{"formula": "gas-phase dissociative electron attachment e⁻ + Sn(allyl)Cl3 → Sn(allyl)Cl2⁻ + Cl", "xc": "r2SCAN-D4//ωB97X-D3(BJ)", "remark": "not checked against measurements", "thermochemical threshold Eth(0 K) [eV]": 0.42}
{"formula": "electron-impact fragmentation of SiH2F2 gas into the cation SiHF2⁺ and the atomic anion H⁻", "xc": "ωB97M-V//ωB97X-D3(BJ)", "remark": "not checked against measurements", "thermochemical threshold Eth(0 K) [eV]": 11.60}
{"formula": "dissociative attachment (e + MnO → Mn + O⁻, gas phase)", "xc": "ωB97M-V//ωB97X-D3(BJ)", "remark": "not checked against measurements", "thermochemical threshold Eth(0 K) [eV]": 2.03}
{"formula": "F-loss channel forming ZrCl2⁻ in DEA to gaseous ZrFCl2", "xc": "B2GP-PLYP-D3(BJ)//ωB97X-D3(BJ)", "remark": "not checked against measurements", "thermochemical threshold Eth(0 K) [eV]": 5.35}
{"formula": "gas-phase dissociative electron attachment e⁻ + ZnEt(OSiH3) → ZnEt⁻ + SiH3O", "xc": "B2GP-PLYP-D3(BJ)//ωB97X-D3(BJ)", "remark": "not checked against measurements", "thermochemical threshold Eth(0 K) [eV]": 3.97}
{"formula": "the gas-phase dissociative electron attachment e⁻ + Mo(C6H6)(CO)2 → Mo(CO)2⁻ + C6H6", "xc": "r2SCAN-D4//ωB97X-D3(BJ)", "remark": "not checked against measurements", "thermochemical threshold Eth(0 K) [eV]": 1.45}
{"formula": "the gas-phase ion-pair formation e⁻ + InHEt2 → InEt2⁺ + H⁻ + e⁻", "xc": "PBE0-D3(BJ)//ωB97X-D3(BJ)", "remark": "not checked against measurements", "thermochemical threshold Eth(0 K) [eV]": 7.91}
{"formula": "ion-pair dissociation of gaseous As(SH) into As⁺ and SH⁻ by electron impact", "xc": "B2GP-PLYP-D3(BJ)//ωB97X-D3(BJ)", "remark": "not checked against measurements; an atom's spin-orbit lowering may be too small", "thermochemical threshold Eth(0 K) [eV]": 9.94}
{"formula": "gas-phase ion-pair formation e⁻ + SnCl(NMe2) → Sn(NMe2)⁺ + Cl⁻ + e⁻", "xc": "r2SCAN-D4//ωB97X-D3(BJ)", "remark": "not checked against measurements", "thermochemical threshold Eth(0 K) [eV]": 6.99}
{"formula": "F-loss channel forming RuHF2⁻ in DEA to gaseous RuHF3", "xc": "ωB97M-V//ωB97X-D3(BJ)", "remark": "not checked against measurements; a ground state's spin is unsure", "thermochemical threshold Eth(0 K) [eV]": 1.17}
{"formula": "gas-phase EI fragmentation PO2I + e⁻ → [PO2]⁺ + I + 2e⁻", "xc": "r2SCAN-D4//ωB97X-D3(BJ)", "remark": "not checked against measurements", "thermochemical threshold Eth(0 K) [eV]": 13.06}
{"formula": "electron-impact fragmentation of ZrH2F gas into the cation ZrHF⁺ and the atomic anion H⁻", "xc": "CCSD(T)//ωB97X-D3(BJ)", "remark": "not checked against measurements", "thermochemical threshold Eth(0 K) [eV]": 9.52}
{"formula": "dissociative electron attachment to gas-phase ZnCl(NSi2H6) producing ZnCl⁻ and NSi2H6", "xc": "r2SCAN-D4//ωB97X-D3(BJ)", "remark": "not checked against measurements", "thermochemical threshold Eth(0 K) [eV]": 1.60}
{"formula": "gas-phase EI fragmentation AlHBr2 + e⁻ → [AlHBr]⁺ + Br + 2e⁻", "xc": "PBE0-D3(BJ)//ωB97X-D3(BJ)", "remark": "not checked against measurements", "thermochemical threshold Eth(0 K) [eV]": 11.64}
{"formula": "gas-phase negative ion formation via e⁻ + AlCl2(OH2) → AlCl(OH2) + Cl⁻", "xc": "CCSD(T)//ωB97X-D3(BJ)", "remark": "not checked against measurements", "thermochemical threshold Eth(0 K) [eV]": -0.03}
{"formula": "F-loss channel forming PH⁻ in DEA to gaseous PHF", "xc": "ωB97M-V//ωB97X-D3(BJ)", "remark": "not checked against measurements", "thermochemical threshold Eth(0 K) [eV]": 3.75}